An Al atom (in CH3AlCl; bonded to C and Cl, and to 3 O of the surface) of the adsorbed product of the step O-H* + AlMe2Cl → O-AlMeCl* + CH4 on hydroxylated (0001) surface of α-Al₂O₃ with a bridging OH density of 15.3 nm⁻² (coverage 0.73 per nm²) was studied in PBEsol ΔSCF on r2SCAN+rVV10 geometries (remark: not checked against measurements; the product may have lower forms), where its Al 2p3/2 core-level shift with respect to Al bound to 2 C and Cl in gaseous dimethylaluminum chloride equals -2.75 eV.